DFT results

AlB2-type HfB2 [P6/mmm], (10-11) surface plane, film thickness 19.2 Å by HSE03 -> electron work function 4.30 eV [measured: HfB2 (P6/mmm): work function = 3.85 eV]
InAl5As6 [P-4m2], C substituting for As (site 2 of 3), 1 in 12 by BLYP (remark: doubtful) -> total magnetic moment per cell 0.000 Bohr magnetons, largest local spin magnetic moment μ_spin 0.000 Bohr magnetons
MnBaAs2O8 [C2/m], (100) surface plane, film thickness 4.0 Å by r2SCAN (remark: not the ground state) -> surface formation energy 1.48 J m-2
NiZr5Sb3 [P6_3/mcm], Ta_Zr (8-fold site), 1 of 20 replaced by r2SCAN -> DOS within ~0.4 eV of EF 0.604 states/eV per atom